DFT results

r2SCAN+U run on (310)-oriented Li3TiF6 surface (No. 15), top layer Li, then Li2F3, 3 F, Li and LiF2, from the bulk band edges finished: VBM depth below vacuum = 4.82 eV